Calculated properties

crystal  case  theory  remark  fraction of the added charge held by layer 3 from the bottom with the stack doped to 1×10¹³ holes per cm²  fraction of the added charge held by layer 4 from the bottom with the stack doped to 1×10¹³ holes per cm²  fraction of the added charge held by layer 1 from the bottom with the stack doped to 0.3×10¹³ holes per cm²  fraction of the added charge held by layer 2 from the bottom with the stack doped to 0.3×10¹³ holes per cm²  fraction of the added charge held by layer 3 from the bottom with the stack doped to 0.3×10¹³ holes per cm²  fraction of the added charge held by layer 4 from the bottom with the stack doped to 0.3×10¹³ holes per cm²
a 4-layer stack of BN in Ab Bc Ab Bc stacking  sites lettered from the bottom, anions in capitals, doped by two symmetric gates, carriers at 300 K, atoms held fixed  r2SCAN+rVV10  not checked against measurements  0.29  0.17  0.52  0.08  0.31  0.09